According to r2SCAN with independent particles and HSE06's gap, at long wavelengths, LiPHF5 [P1] (gap: HSE06, wavelength: 157, thickness: 500) has a zero-frequency IPA refractive index n(0) of 1.39 and a Δn(ω→0) in the IPA of 0.010.
According to r2SCAN+rVV10 with independent particles and HSE06's gap, at long wavelengths, ReTc5Sn2As12 [Cmc21, No. 36] (gap: HSE06, wavelength: 2000, thickness: 500) has a zero-frequency IPA refractive index n(0) of 4.74 and a Δn(ω→0) in the IPA of 0.031.
According to r2SCAN with independent particles and r2SCAN's gap, at long wavelengths, Cs2InBiH2 [Imm2] (gap: own, wavelength: 589, thickness: 500) has a zero-frequency IPA refractive index n(0) of 2.60 and a Δn(ω→0) in the IPA of 0.637.
Experimentally, PbTiO3 (tetragonal, P4mm) has a refractive index of 2.75 (at 589 nm). According to r2SCAN+rVV10 with independent particles and HSE06's gap, at long wavelengths, PTO [R3m, No. 160] (gap: HSE06, wavelength: 589, thickness: 500) has a zero-frequency IPA refractive index n(0) of 2.50 and a Δn(ω→0) in the IPA of 0.103.
At the r2SCAN+rVV10 with independent particles and HSE06's gap, at long wavelengths level, YHfO2N [R3m] (gap: HSE06, wavelength: 589, thickness: 500) shows a zero-frequency IPA refractive index n(0) of 2.16 and a Δn(ω→0) in the IPA of 0.116.
At the r2SCAN with independent particles and HSE06's gap, at long wavelengths level, K6BaS4 [P42/nmc] (gap: HSE06, wavelength: 589, thickness: 500) shows a zero-frequency IPA refractive index n(0) of 1.77 and a Δn(ω→0) in the IPA of 0.019.
According to PBEsol with independent particles and HSE06's gap, at long wavelengths, cesium disulfate [P1, No. 1] (gap: HSE06, wavelength: 589, thickness: 500) has a zero-frequency IPA refractive index n(0) of 1.55 and a Δn(ω→0) in the IPA of 0.010.
According to r2SCAN with independent particles and HSE06's gap, at long wavelengths, calcium thiocyanate [P-421m, No. 113] (gap: HSE06, wavelength: 546, thickness: 500) has a zero-frequency IPA refractive index n(0) of 1.97 and a Δn(ω→0) in the IPA of 0.731.
According to r2SCAN+rVV10 with independent particles and r2SCAN+rVV10's gap, at long wavelengths, CsPdPtSe3 [C2/m, No. 12] (gap: own, wavelength: 589, thickness: 500) has a zero-frequency IPA refractive index n(0) of 3.15 and a Δn(ω→0) in the IPA of 0.785.
In the lab, GaS (P63/mmc) shows a refractive index of 2.715 (at 633 nm). According to r2SCAN+rVV10 with independent particles and HSE06's gap, at long wavelengths, gallium(II) sulfide [C2/m, No. 12] (gap: HSE06, wavelength: 589, thickness: 500) has a zero-frequency IPA refractive index n(0) of 2.44 and a Δn(ω→0) in the IPA of 0.200.
At the r2SCAN with independent particles and G0W0's gap, at long wavelengths level, Tc5ZnGa3Si6 [P1] (gap: G0W0, wavelength: 589, thickness: 500) shows a zero-frequency IPA refractive index n(0) of 4.87 and a Δn(ω→0) in the IPA of 0.568.
At the r2SCAN+rVV10 with independent particles and HSE06's gap, at long wavelengths level, Sn2(BO3)Br [P321, No. 150] (gap: HSE06, wavelength: 589, thickness: 500) shows a zero-frequency IPA refractive index n(0) of 2.16 and a Δn(ω→0) in the IPA of 0.079.
According to r2SCAN with independent particles and HSE06's gap, at long wavelengths, Cd(HCO2)(OH) [Pmn21, No. 31] (gap: HSE06, wavelength: 589, thickness: 500) has a zero-frequency IPA refractive index n(0) of 1.69 and a Δn(ω→0) in the IPA of 0.169.
According to r2SCAN with independent particles and HSE06's gap, at long wavelengths, K2Hg3Sn2F12 [C2/m, No. 12] (gap: HSE06, wavelength: 589, thickness: 500) has a zero-frequency IPA refractive index n(0) of 1.79 and a Δn(ω→0) in the IPA of 0.410.
At the r2SCAN+rVV10 with independent particles and HSE06's gap, at long wavelengths level, SnAs2S [Pmn21, No. 31] (gap: HSE06, wavelength: 589, thickness: 500) shows a zero-frequency IPA refractive index n(0) of 3.74 and a Δn(ω→0) in the IPA of 0.315.
According to r2SCAN+rVV10 with independent particles and G0W0's gap, at long wavelengths, Cs2Sn2S5 [P-43m, No. 215] (gap: G0W0, wavelength: 589, thickness: 500) has a zero-frequency IPA refractive index n(0) of 1.87 and a Δn(ω→0) in the IPA of 0.000.